Formula & Functional & Remark & Thermochemical threshold energy at 0 K [eV] \\
\hline
gas-phase ion-pair formation e⁻ + ZnCl2(OMe2) → ZnCl2⁻ + Me2O⁺ + e⁻ & CCSD(T)//ωB97X-D3(BJ) & not checked against measurements & 9.72 \\
gas-phase ion-pair formation e⁻ + CuCp(C2H4) → CuCp⁻ + C2H4⁺ + e⁻ & CCSD(T)//ωB97X-D3(BJ) & not checked against measurements; a structure keeps a stray imaginary mode & 11.62 \\